formula; symmetry; method; result
MgMn₂O₈; P3̄m1, trigonal; r2SCAN+rVV10; "in-plane electron effective mass m*_ab 3.6 m0; m_e* along c 2.8 m0"
LuScCCl₂; P3m1, trigonal; r2SCAN+rVV10; "in-plane (ab) hole effective mass 1.5 m0; c-axis hole effective mass 45 m0"
Rb3LaAc2S6; C2/m; r2SCAN+rVV10 shifted to the HSE06 gap; "principal index of refraction at λ = 589 nm with vibration direction 33° from c 2.09; refractive index along the b axis at 589 nm 2.20; index of refraction at 50° to the a-axis for a wavelength of 589 nm 2.20"
Co₃Te₂Se₂; C2/m, monoclinic; DFT (r2SCAN); "unscreened plasma frequency 2.12 eV; rms electron group velocity at E_F 3.13 ×10⁵ m/s; ρλ 35.6 ×10⁻¹⁶ Ω m²; minimum plasma energy ħω_p 1.24 eV; largest principal plasma frequency 2.85 eV; product of resistivity and electron mean free path along the most favourable axis 20.4 ×10⁻¹⁶ Ω m²"